Computed values

PBEsol predicts that HfCrAl4 [#51] has a lowest zone-center optical phonon frequency (negative if imaginary) of 60.55 1/cm.
MACE-MPA-0 (machine-learned potential) predicts that Hf substituting for W in WFePt2 [P4/mmm] (1 in 8) has a substitution energy of -1.5 eV.